{"formula": "Fe2CrVTa4", "sg": "P4/mmm", "xc": "DFT-r2SCAN", "remark": "doubtful: the cells may be in different spin or electronic states, so their differences needn't come from the stated change", "energy of mixing from Ta2CrFe and Ta2VFe in the Pm-3m structure [meV/atom]": -1.510}